Simulation summary

Within PBEsol, Pd substituting for Ni (site 1 of 3) in TaNi7 (space group P-6m2) (1 in 21) is found to have an average DOS within approximately ±0.4 eV of the Fermi level of 1.400 states/eV per atom.
A neutral O interstitial in Ge2Si5C (space group Amm2) (32-atom cell) was studied in PBEsol, where its average DOS within approximately ±0.4 eV of the Fermi level equals 0.103 states/eV per atom.
Within rev-vdW-DF2, an Al_Pt center (11-fold site) in Pt2Si (space group P31m) (1 out of 18) is found to have an average DOS within approximately ±0.4 eV of the Fermi level of 0.195 states/eV per atom.
Within r2SCAN, a Cd_Ca center in Sr2CaCu2 (space group P4/mbm) (1 out of 6) is found to have an average DOS within approximately ±0.4 eV of the Fermi level of 0.618 states/eV per atom.
Within r2SCAN, a Ti_Y center (site 1 of 2) in Y6GaTe5 (space group C2/m) (1 out of 18) (remark: doubtful) is found to have an average DOS within approximately ±0.4 eV of the Fermi level of 0.408 states/eV per atom, a total magnetic moment per cell of 1.793 Bohr magnetons and a maximum atom-resolved spin moment of 1.624 Bohr magnetons.
Within r2SCAN, Nb2MoGa2 (space group P4/mbm) is found to have an average DOS within approximately ±0.4 eV of the Fermi level of 0.403 states/eV per atom.
Within r²SCAN+rVV10, V2Pd9Ni (space group P4/mmm) is found to have an average DOS within approximately ±0.4 eV of the Fermi level of 0.967 states/eV per atom, a DOS spin polarization near EF of 21.18 % and a maximum atom-resolved spin moment of 1.537 Bohr magnetons.
Within r²SCAN+SOC, Zn substituting for Cu (site 2 of 2) in Cu6InSn (space group P-6m2) (1 in 18) is found to have an average DOS within approximately ±0.4 eV of the Fermi level of 0.264 states/eV per atom.
A Bi_Sn center in SrIr2GaSn (space group Cmme) (1 out of 6) was studied in HSE12, where its average DOS within approximately ±0.4 eV of the Fermi level equals 0.323 states/eV per atom.
Within WC, an Al_Sn center in NiCuSn4 (space group P4/mmm) (1 out of 16) is found to have an average DOS within approximately ±0.4 eV of the Fermi level of 0.393 states/eV per atom.
MoVS3Te (space group P3m1) was studied in LDA, where its average DOS within approximately ±0.4 eV of the Fermi level equals 0.363 states/eV per atom, its DOS spin polarization near EF equals -27.77 % and its maximum atom-resolved spin moment equals 0.937 Bohr magnetons.
Within HSE06, HfNb2Ti3C6 (space group C2/m) is found to have an average DOS within approximately ±0.4 eV of the Fermi level of 0.216 states/eV per atom.